* α-Al2O3 (R-3c), F_O, net magnetization 1 μB (q = 0), 0 μB (q = -1): r²SCAN (remark: one charge is never the lowest (negative U); it has rearranged away from the named sites; one vibration describes it poorly; such values missed their lab check) Huang Rhys factor (charge 0, from the geometry of charge -1) 67, effective phonon energy (charge 0, along the 0/-1 configuration coordinate) 35 meV, effective phonon energy (charge -1, along the 0/-1 configuration coordinate) 38 meV, emission width at 0 K (hole capture at charge -1) 0.72 eV
* β-Si3N4 (P63/m), B on Si's site next to C on Si's site, net spin 1 μB at charge -2 and 0 μB at charge -3: HSE (remark: the pair isn't bound at some charges; one vibration describes it poorly; such values missed their lab check) Huang Rhys factor (charge -2, from the geometry of charge -3) 32, effective phonon energy (charge -2, along the -2/-3 configuration coordinate) 81 meV, Huang Rhys factor (charge -3, from the geometry of charge -2) 20, effective phonon energy (charge -3, along the -2/-3 configuration coordinate) 89 meV, emission width at 0 K (hole capture at charge -3) 0.66 eV
* m-HfO2, H_i–Ta_Hf pair, spin-polarized, total moment 1 μB at charge state +1 and 0 μB at charge state 0, not the lowest-energy structure but a metastable one at charge state +1: HSE (remark: one charge is never the lowest (negative U); a lower electronic state was found; one vibration describes it poorly; such values missed their lab check) Huang Rhys factor (charge +1, from the geometry of charge 0) 27, effective phonon energy (charge +1, along the +1/0 configuration coordinate) 80 meV, Huang Rhys factor (charge 0, from the geometry of charge +1) 47, effective phonon energy (charge 0, along the +1/0 configuration coordinate) 67 meV
* alpha-quartz SiO2, Sn_Si–S_O pair, spin-polarized, total moment 0 μB at charge state +2 and 1 μB at charge state +1, not the lowest-energy structure but a metastable one at charge state +2: HISS (remark: it has rearranged away from the named sites; one charge is never the lowest (negative U); a lower electronic state was found; one vibration describes it poorly; such values missed their lab check) Huang Rhys factor (charge +2, from the geometry of charge +1) 89, effective phonon energy (charge +2, along the +2/+1 configuration coordinate) 29 meV, Huang Rhys factor (charge +1, from the geometry of charge +2) 190, effective phonon energy (charge +1, along the +2/+1 configuration coordinate) 19 meV
* O1 Zn1, P_O, net magnetization 1 μB (q = +6), 0 μB (q = +5): r²SCAN (remark: it has rearranged away from the named sites; the same atoms are lower as another defect; an unsure charge correction; one vibration describes it poorly; one charge would lose its carrier to a band; from an extrapolated curve; such values missed their lab check) Huang Rhys factor (charge +6, from the geometry of charge +5) 63
* wurtzite AlN (P63mc), P on N's site, net spin 0 μB at charge +2 and 1 μB at charge +1, in a metastable form at charge +2: HISS (remark: a lower electronic state was found; one vibration describes it poorly; such values missed their lab check) Huang Rhys factor (charge +2, from the geometry of charge +1) 25, effective phonon energy (charge +2, along the +2/+1 configuration coordinate) 49 meV, Huang Rhys factor (charge +1, from the geometry of charge +2) 59, effective phonon energy (charge +1, along the +2/+1 configuration coordinate) 57 meV, emission width at 0 K (electron capture at charge +2) 0.56 eV
* diamond cubic Si (Fd-3m), O on Si's site, net spin 1 μB at charge +1 and 0 μB at charge 0: HISS (remark: it has rearranged away from the named sites; a lower electronic state was found; one vibration describes it poorly; from an extrapolated curve; such values missed their lab check) Huang Rhys factor (charge +1, from the geometry of charge 0) 43